Calculated properties

Calculations on gaseous CrO2H(NMe2)⁻ (doublet, anion of: (dimethylamido)hydridodioxochromium) with ωB97X-D3(BJ) yield a maximum N-Cr-O angle of 111 degrees and a ∠O–Cr–O of 122 degrees.